According to r²SCAN+U, CrLa$_2$LiO$_6$ (P$\bar{1}$, no. 2) has an oxygen 2p occupation number per atom of 4.8 and a centre of gravity of the occupied O 2p states with respect to the top of the valence band of -3.35 eV. At the r2SCAN level, Ga$_3$La$_{10}$As$_3$ (P$\bar{6}$2m, no. 189) shows a lanthanum 5d occupation number per atom of 2.1, an occupied La 5d band center relative to the Fermi level of -1.51 eV, a lanthanum 4f occupation number per atom of 0.1, an occupied La 4f band center relative to the Fermi level of -1.17 eV, a gallium 4s occupation number per atom of 1.2 and an occupied Ga 4s band center relative to the Fermi level of -5.65 eV. According to r²SCAN+U, CeAgRbBr$_5$ (C2/c, no. 15) has a rubidium 4p occupation number per atom of 6.0, a centre of gravity of the occupied Rb 4p states with respect to the top of the valence band of -10.28 eV, a silver 4d occupation number per atom of 9.9, a centre of gravity of the occupied Ag 4d states with respect to the top of the valence band of -2.25 eV, a cerium 5d occupation number per atom of 1.6 and a cerium 4f occupation number per atom of 1.2. According to r2SCAN, YSc2Ag2 (P4/mbm) has an yttrium 4d occupation number per atom of 2.2, an occupied Y 4d band center relative to the Fermi level of -1.19 eV, a scandium 3d occupation number per atom of 1.8, an occupied Sc 3d band center relative to the Fermi level of -1.33 eV, a silver 4d occupation number per atom of 9.7 and an occupied Ag 4d band center relative to the Fermi level of -5.33 eV. According to r2SCAN, Zn$_2$Rh$_2$Y (P4/mbm, no. 127) has an yttrium 4d occupation number per atom of 2.3, an occupied Y 4d band center relative to the Fermi level of -2.66 eV, a rhodium 4d occupation number per atom of 8.6, an occupied Rh 4d band center relative to the Fermi level of -2.25 eV, a zinc 3d occupation number per atom of 9.9 and an occupied Zn 3d band center relative to the Fermi level of -7.24 eV. At the r²SCAN+rVV10 level, ordered Hg$_{0.5}$Cd$_{0.5}$Te (P3m1, no. 156) shows a tellurium 5p occupation number per atom of 5.0 and a centre of gravity of the occupied Te 5p states with respect to the top of the valence band of -2.25 eV. According to r2SCAN, TaMnCu$_6$Se$_8$ (F$\bar{4}$3m, no. 216) has a copper 3d occupation number per atom of 9.7, a centre of gravity of the occupied Cu 3d states with respect to the top of the valence band of -2.35 eV, a manganese 3d occupation number per atom of 5.6, a centre of gravity of the occupied Mn 3d states with respect to the top of the valence band of -2.83 eV, a tantalum 5d occupation number per atom of 4.0 and a selenium 4p occupation number per atom of 4.6. According to r2SCAN, Y$_6$C$_2$NSe$_3$ (C2/m, no. 12) has a selenium 4p occupation number per atom of 4.7 and an occupied Se 4p band center relative to the Fermi level of -4.25 eV. At the r2SCAN level, PtNi$_4$Sc$_5$ (P4/mmm, no. 123) shows a scandium 3d occupation number per atom of 1.9, an occupied Sc 3d band center relative to the Fermi level of -2.33 eV, a nickel 3d occupation number per atom of 8.9, an occupied Ni 3d band center relative to the Fermi level of -2.10 eV, a platinum 5d occupation number per atom of 9.0 and an occupied Pt 5d band center relative to the Fermi level of -3.91 eV. According to r2SCAN, FeYLa$_2$Ca (P4/mmm, no. 123) has a lanthanum 5d occupation number per atom of 2.5, an occupied La 5d band center relative to the Fermi level of -1.35 eV, a lanthanum 4f occupation number per atom of 0.2, an occupied La 4f band center relative to the Fermi level of -0.97 eV, an yttrium 4d occupation number per atom of 1.9 and an occupied Y 4d band center relative to the Fermi level of -1.17 eV. At the r2SCAN level, GaCuNiSc (F$\bar{4}$3m, no. 216) shows a scandium 3d occupation number per atom of 2.0, an occupied Sc 3d band center relative to the Fermi level of -2.44 eV, a nickel 3d occupation number per atom of 8.9, an occupied Ni 3d band center relative to the Fermi level of -1.85 eV, a copper 3d occupation number per atom of 9.7 and an occupied Cu 3d band center relative to the Fermi level of -3.58 eV. According to r2SCAN, Al$_3$FeZr (Pnma, no. 62) has a zirconium 4d occupation number per atom of 3.1, an occupied Zr 4d band center relative to the Fermi level of -1.99 eV, an iron 3d occupation number per atom of 7.0, an occupied Fe 3d band center relative to the Fermi level of -2.16 eV, an aluminum 3p occupation number per atom of 2.3 and an occupied Al 3p band center relative to the Fermi level of -3.49 eV.